Simulation summary

At the PBE level, Mn3GaP (Pm-3m) (remark: not the ground state) shows a net moment of 1.98 μB per atom.

According to PBE, Sc2O2Se (I4/mmm) (at 15 GPa) has a hole mass (harmonic mean over directions) of 0.460 m_e.